Simulation summary

| Compound | Space group | System | Theory | Remark | Result |
|---|---|---|---|---|---|
| MgNi intermetallic | Fd-3m | - | a learned potential, at 300 K with vibrations, on a structure that the potential relaxed and DFT didn't | - | mean atomic volume at room temperature from a machine-learned force field with lattice vibrations 15.21 Å³ per atom |
| calcium scandium sulfide (Ca3Sc2S5) | R-3m | wavelength: 555, thickness: 200 | r²SCAN, from the optical spectrum | - | plasma frequency of the conduction electrons 3.39 eV |
| gadolinium tungstate | P213 | - | HSE06, on the structure from r²SCAN, of the electrons alone, at long wavelengths | - | refractive index n 1.581; birefringence Δn 0.000 |
| Hf2TiPt3Zn3 intermetallic | Pnma | - | r2SCAN | - | total magnetic moment per atom 0.00 μ_B/atom |
| potassium manganese iron oxide (KMnFeO4) | P21/m | temperature: 300 | r²SCAN+U | without scattering by spins | r2SCAN+U Boltzmann-transport lattice thermal conductivity κ_l along the highest-κ direction at room temperature 11.86 W m⁻¹ K⁻¹; average lattice thermal conductivity of the isotopically pure crystal at room temperature (BTE, r2SCAN+U) 8.18 W m⁻¹ K⁻¹; BTE-calculated LTC along the a axis at room temperature using r2SCAN+U 9.45 W m⁻¹ K⁻¹; r2SCAN+U phonon thermal conductivity in the b direction at room temperature from the Boltzmann transport equation 11.86 W m⁻¹ K⁻¹; c-axis lattice thermal conductivity at room temperature from the Boltzmann transport equation with r2SCAN+U 3.49 W m⁻¹ K⁻¹ |
| TiZnCuCsS4 | P2 | - | HSEsol, of the electrons alone, at long wavelengths | - | birefringence Δn 0.482; refractive index n 2.062 |
| magnesium bismuth nitride (Mg36Bi12N11) | P4/mmm | gap: HSE06, wavelength: 365, period: 100, width: 30, height: 150 | Meep, on r²SCAN | - | wire-grid polarizer extinction ratio at 365 nm 48.9 dB; wire-grid transmission for the passed polarisation at 365 nm 60 % |
| lithium palladium silicide (Li2PdSi) | R-3m | - | r2SCAN | - | r2SCAN resistivity of a square wire of width 8 nm at room temperature, including any spin-orbit correction 22.7 micro-ohm cm; Drude relaxation time at room temperature (r2SCAN, with any spin-orbit correction) 8.7 fs; phonon contribution to the resistivity at 77 K from Ziman's formula with the r2SCAN functional and any spin-orbit coupling (SOC) correction 1.97 micro-ohm cm; unscreened plasma frequency (r2SCAN, spin-orbit corrected where applicable) 6.37 eV; (1/ρ)(dρ/dT) of the phonon-limited resistivity at room temperature in r2SCAN with any SOC correction 0.379 % per K; ratio of worst-direction to best-direction resistivity in r2SCAN, after any SOC correction 1.49 |